Computed values

trigonal Sr$_{3}$Ti$_{2}$ZrO$_{9}$ [P$\bar{3}$m1], +1.2% (0001) biaxial strain by HSE => theoretical VBM–CBM gap 3.60 eV
hexagonal SnGe [P$\bar{6}$m2] by MS1 => theoretical VBM–CBM gap 0.00 eV
Ca3Hg2P4 [C2/m], on the lattice of Ca3Zn2P4 by r²SCAN => theoretical VBM–CBM gap 0.00 eV
Ag2CdSnSe4 [I-42m], +3% biaxial strain in the (110) plane by HSE => theoretical VBM–CBM gap 0.65 eV
B3 beryllium telluride by HSE => theoretical VBM–CBM gap 2.71 eV [experiment: band gap 2.8 eV (indirect)]
rhombohedral Nb$_{2}$W$_{5}$ [R$\bar{3}$m], +1% (0001) biaxial strain, out-of-plane dimension fixed by DFT-LDA => theoretical VBM–CBM gap 0.00 eV
rhombohedral V$_{4}$W [R$\bar{3}$m] by AM05 => theoretical VBM–CBM gap 0.00 eV
tetragonal Na$_{2}$Rb$_{2}$SSe [P4mm] by evGW0@r²SCAN => theoretical VBM–CBM gap 3.11 eV